{"compound": "ScLiHfSe4", "space_group": "Imma", "method": "MACE-MPA-0+D3(BJ) (machine-learned potential)", "remark": "without LO-TO splitting", "ω_max(Γ) [cm^-1]": 358}
{"compound": "CoPtNi2Cu4", "space_group": "I4mm", "method": "GGA-PBEsol", "remark": "without LO-TO splitting", "ω_max(Γ) [cm^-1]": 274}
{"compound": "PtPdZnGa", "space_group": "P4mm", "method": "GGA-PBEsol", "remark": "without LO-TO splitting", "ω_max(Γ) [cm^-1]": 215}
{"compound": "urea phase IV (CH4N2O)", "system": "external pressure of 2 GPa", "method": "PBEsol+D3", "remark": "without LO-TO splitting", "ω_max(Γ) [cm^-1]": 3382}
{"compound": "ScNi2Ga", "space_group": "Cmcm", "method": "MACE-MPA-0 (machine-learned potential)", "remark": "without LO-TO splitting", "ω_max(Γ) [cm^-1]": 256}
{"compound": "MgPb4SSe4", "space_group": "I4/m", "method": "PET-OMAD-S (machine-learned potential)", "remark": "without LO-TO splitting", "ω_max(Γ) [cm^-1]": 213}
{"compound": "Pd3Zn8", "space_group": "C2/m", "method": "r2SCAN meta-GGA", "remark": "without LO-TO splitting", "ω_max(Γ) [cm^-1]": 203}
{"compound": "NiRuCu6", "space_group": "P4/mmm", "method": "PET-OMat-S (machine-learned potential)", "remark": "without LO-TO splitting", "ω_max(Γ) [cm^-1]": 249}
{"compound": "Hf3Pt", "space_group": "Pm-3n", "method": "GGA-PBEsol", "remark": "without LO-TO splitting", "ω_max(Γ) [cm^-1]": 208}
{"compound": "TiPdSi", "space_group": "P63mc", "method": "HSE06 hybrid DFT", "remark": "without LO-TO splitting", "ω_max(Γ) [cm^-1]": 344}
{"compound": "Ba5Mg", "space_group": "C2/m", "method": "HSE06 hybrid DFT", "remark": "without LO-TO splitting", "ω_max(Γ) [cm^-1]": 152}
{"compound": "Y2TaNbPb2", "space_group": "P-4m2", "method": "GGA-PBEsol", "remark": "without LO-TO splitting", "ω_max(Γ) [cm^-1]": 196}
{"compound": "CdH12TeO9", "space_group": "R3", "method": "MACE-MPA-0 (machine-learned potential)", "remark": "without LO-TO splitting", "ω_max(Γ) [cm^-1]": 3233}
{"compound": "C5H4N2O2", "space_group": "P21/m", "system": "external pressure of 2 GPa", "method": "rVV10", "remark": "without LO-TO splitting", "ω_max(Γ) [cm^-1]": 3215}
{"compound": "Mg2In6N", "space_group": "Fm-3m", "method": "r2SCAN meta-GGA", "remark": "without LO-TO splitting", "ω_max(Γ) [cm^-1]": 181}
{"compound": "Ca4HgPb2", "space_group": "R-3m", "method": "GGA-PBEsol", "remark": "without LO-TO splitting", "ω_max(Γ) [cm^-1]": 170}